Computed values

formula  space group  system  theory  remark  γ_surf [J/m^2]
orthorhombic Si5O4N4 (100) surface  Pmc21  -  r2SCAN  -  2.38
tetragonal CuNi5Ge2 (112) surface  I4/mmm  no spin  r2SCAN  -  1.90
monoclinic Zr8O3N2 (101) surface  C2/m  -  r2SCAN  -  1.68
rhombohedral Ir3Tl5O14 (11-20) surface  R-3m  -  r2SCAN  -  1.12
Cu2HgSnTeSe3  Cm  (20-1) surface  r²SCAN+rVV10  -  0.49
cubic VTi6CaN8 (100) surface  Fm-3m  -  r2SCAN  -  1.20
K2Na13  P42/mnm  (100) surface  r2SCAN  -  0.20
Ta2Mo16H3Te24  P-1  (110) surface  r2SCAN  -  0.37
half-Heusler LiInSn  F-43m  (310) surface  r2SCAN  -  0.67
tetragonal Al3CuPN5 (111) surface  P-421m  -  r²SCAN+rVV10  may be polar  2.73
cubic Fe5Lu3O12 (110) surface  Ia-3d  -  r²SCAN+U  -  1.95
BaHfW2O6  Amm2  (131) surface  r2SCAN  may be polar  1.50
tetragonal MoScGe (001) surface  I4/mmm  -  r2SCAN  -  1.05
orthorhombic Ta2CdHgO7 (211) surface  Imma  -  r2SCAN  -  1.24
tetragonal indium(I) chloride (211) surface  P4/nmm  -  r²SCAN+rVV10  -  0.25
rhombohedral Zr30In5CBi18 (01-12) surface  R-3m  -  r2SCAN  -  0.96
tetragonal Pd13Mg3Si2 (113) surface  P4/mmm  -  PBEsol  -  1.65
Y6Pt7Ag  R-3  (11-20) surface  r2SCAN  -  1.19
orthorhombic Hf3GeSi5 (110) surface  F222  -  r2SCAN  -  1.74
tetragonal BiSrO2Cl (110) surface  I4mm  -  r²SCAN+rVV10  -  0.90
rhombohedral Be27PoS26 (10-11) surface  R3m  -  r2SCAN  may be polar  0.75
monoclinic Sn2HfPtPb2O12 (010) surface  P2/c  -  r2SCAN  -  1.16
rhombohedral MoMg3O6 (10-14) surface  R3  -  r2SCAN  may be polar  1.18
tetragonal PdK3H3 (001) surface  P42/mnm  -  r2SCAN  -  0.37
tetragonal Bi4Sc5Te (001) surface  I4/m  -  r²SCAN+rVV10  -  0.62
ThPt5Si  P4/mmm  (001) surface  r2SCAN  -  1.36
orthorhombic MoTiN2 (100) surface  Pmm2  -  r2SCAN  -  3.15
Rh2PdGa4  P4/mmm  (201) surface  r²SCAN+rVV10  -  1.38
tetragonal MoZr4Ge3 (101) surface  I4/mcm  -  LDA  -  2.16
monoclinic NaRbGe2O5 (011) surface  P21/c  -  r2SCAN  -  0.51
triclinic Au2SiS3 (-121) surface  P-1  -  r²SCAN+rVV10  -  0.50
triclinic VAl3O6 (100) surface  P-1  -  r²SCAN+U  -  1.69